With DFT-PBE, we obtain for Li4SbS2Br3 (P21/m) (compare: mixture) an equilibrium volume V0 (GGA-PBE) of 22.64 Å^3/atom and a ΔEf (PBE) of -1.187 eV per atom.
Calculations on BaCu2Sn2 (C2/m) (compare: mixture) with DFT-PBE yield an equilibrium volume V0 (GGA-PBE) of 24.67 Å^3/atom and a ΔEf (PBE) of -0.354 eV per atom.